First-principles data

| compound | functional | remark | energy relative to the P-4m2 structure [meV/atom] |
|---|---|---|---|
| M'-type yttrium orthotantalate | LDA | doubtful: it includes the strain energy of another functional's geometry | -181.1 |